Computed values

At the r²SCAN level, an O atom (neighbours Ga at 1.87 Å (which has 4 O), Zn at 1.98 Å (4 O), In at 2.14 Å (5 O), Ga at 2.20 Å (5 O); 2.88 Å from the defect) at an O vacancy with one H 2.5 Å away (charge 0; as H on metal; the missing O was bonded to 3 In; the metals nearest to the vacant site are In at 2.1 Å, In at 2.1 Å, In at 2.2 Å, Zn at 2.9 Å and Ga at 3.5 Å) in a-InGaZnO₄ (cooling rate 3 K/ps) (remark: not checked against measurements; a learned potential made the glass; it may ionize in a larger cell; this form is never the stable one in HSE06) shows a ¹⁷O isotropic hyperfine coupling constant of -40.4 MHz, an oxygen-17 principal hyperfine parameter A of smallest magnitude of -34.8 MHz, a principal ¹⁷O HFCC (middle in magnitude) of -34.9 MHz and a principal ¹⁷O hyperfine coupling constant of largest magnitude of -51.5 MHz.